First-principles data

crystal & symmetry & case & functional & remark & result \\
\hline
Ba₃Ca₂Si₂N₆ & C2/c, #15 & O-for-N substitution, Wyckoff site 8f, x = 0.06, y = 0.45, z = 0.37, optimal growth conditions for forming this defect & r2SCAN with HSE06 band edges & further charges may be stable & formation energy with Fermi level at valence band top (charge +1) -1.05 eV \\
La3Sn5 & Cmcm & neutral La vacancy, site 4c at 0 0.14 0.25, La-rich & DFT (r2SCAN) & - & formation energy 2.49 eV \\